Calculated properties

OFR2 predicts that Hf2CSn MAX phase (sheared by +4.5% between the [1-100] and [0001] axes) has a calculated band gap of 0.0 eV.
DFT-r2SCAN gives ZrPtO4 (I4_1md) a calculated band gap of 1.5 eV.
r2SCAN+rVV10 gives CoAg7 (Fmmm) a calculated band gap of 0.0 eV.
HSEsol+SOC predicts that SrMgAu2Sn2 (P-3m1) (on the lattice of SrMgAu2Ga2) has a calculated band gap of 0.0 eV.
DFT-r2SCAN gives HfRuCoAl (F-43m) (remark: doubtful: the gap is so narrow that the bands may be crossed or inverted) a calculated band gap of 0.0 eV.
GW (G0W0 from PBE) gives germanium disulfide (I-42d) (pressurized to 2 GPa) a calculated band gap of 3.6 eV. Experiment gives GeS2 (phase not stated) at ambient pressure a band gap of 3.4 eV.
DFT-HSE06 predicts that Ga3AlNSb3 (Pmm2) has a calculated band gap of 0.0 eV.
PBEsol+D3 gives InAl4P5 (R3m) (pressurized to 3 GPa) a calculated band gap of 0.8 eV.